Simulation summary

PbSiSe3 (C2/m) was studied in r²SCAN+rVV10, where its hole density of states mass equals 3.0 m_e, its effective density of valence states at 300 K equals 1.3e+20 per cm³ and its distance to the next valence band equals 0.01 eV.
Within r²SCAN+rVV10, LiHBrCl (Cm) is found to have a hole density of states mass of 2.4 m_e, an effective density of valence states at 300 K of 9.5e+19 per cm³ and a distance to the next valence band of 0.00 eV.
Within r²SCAN+U+rVV10, RhMn$_2$I$_6$ (C2/m) is found to have a hole density of states mass of 2.7 m_e, an effective density of valence states at 300 K of 1.1e+20 per cm³ and a distance to the next valence band of its spin of 0.87 eV.
NpSeI (Pmmn) was studied in r²SCAN+rVV10, where its hole density of states mass equals 3.8 m_e, its effective density of valence states at 300 K equals 1.8e+20 per cm³ and its distance to the next valence band of its spin equals 0.00 eV.
C$_{16}$H$_{14}$Ag$_4$I$_5$N (Pc) was studied in r²SCAN+rVV10, where its hole density of states mass equals 5.3 m_e, its effective density of valence states at 300 K equals 3.1e+20 per cm³ and its distance to the next valence band equals 0.00 eV.
Within r²SCAN+U+rVV10, FeH$_2$Cl$_2$ (Cccm) is found to have a hole density of states mass of 6.3 m_e, an effective density of valence states at 300 K of 4e+20 per cm³ and a distance to the next valence band of its spin of 0.00 eV.
Within r²SCAN+rVV10, InLuBr$_6$ (C2) is found to have a hole density of states mass of 2.7 m_e, an effective density of valence states at 300 K of 1.1e+20 per cm³ and a distance to the next valence band of 0.08 eV.
Within r²SCAN+rVV10, RuOF2 (Pca21) is found to have a hole density of states mass of 8.8 m_e, an effective density of valence states at 300 K of 6.6e+20 per cm³ and a distance to the next valence band of its spin of 0.01 eV.
Within r²SCAN+rVV10, C$_{14}$H$_{11}$O$_4$Rb (C2/c) is found to have a hole density of states mass of 4.7 m_e, an effective density of valence states at 300 K of 2.6e+20 per cm³ and a distance to the next valence band of 0.00 eV.
CoSeO3·H2O (P21/c) was studied in r²SCAN+U+rVV10, where its hole density of states mass equals 7.2 m_e, its effective density of valence states at 300 K equals 4.8e+20 per cm³ and its distance to the next valence band of its spin equals 0.00 eV.
UH12C8O6 (P-1) was studied in r²SCAN+rVV10, where its hole density of states mass equals 5.2 m_e, its effective density of valence states at 300 K equals 3e+20 per cm³ and its distance to the next valence band equals 0.19 eV.
PuSBr (Pmmn) was studied in r²SCAN+rVV10, where its hole density of states mass equals 25 m_e, its effective density of valence states at 300 K equals 3.2e+21 per cm³ and its distance to the next valence band of its spin equals 0.00 eV.